According to r²SCAN ΔSCF on HSE06+D3(BJ) geometries, an O atom (bonded to 1 S at 1.57 Å and 1 Si at 1.69 Å with an angle of 148°; 0.0 Å from the defect's centre; 0.3 Å into the amorphous SiO2 from the interface) at an O dangling bond (backed by one Si) (charge +1; 0.3 Å into the amorphous SiO2 from the interface) in a stack of a-SiO2-coated MoS2 monolayer (remark: atoms' shifts narrowly missed their lab check; one small model of the interface; atoms move off their sites) has an O 1s binding energy shift with respect to the same atom without the defect of 1.19 eV. According to RPBE//rev-vdW-DF2, the reaction HF* → F* + H* on Mo(110) precovered with 7.1 F per nm² (1.12 nm² cell) (remark: the layer rearranges into a higher form than its reference, and a lower one may exist) has a reverse reaction barrier with respect to separately adsorbed products of 1.54 eV. According to r²SCAN+rVV10 on rescaled r²SCAN geometries, Cl trapped at a vacancy of Rh in RhAl in Pm-3m (remark: not checked against measurements; the small cell strains the interstitial, raising its energy) has a base-10 logarithm of the number of vacancies per host atom needed to bind half of the chlorine atoms at 100 °C of -61.9, a base-10 logarithm of the number of vacancies per host atom needed to bind half of the chlorine atoms at 400 °C of -34.8 and a base-10 logarithm of the number of vacancies per host atom needed to bind half of the chlorine atoms at 800 °C of -22.2. According to HSE, a substitutional cadmium impurity at the zinc site (Cd(Zn)) in OZn has an only stable charge state of 0.00 e.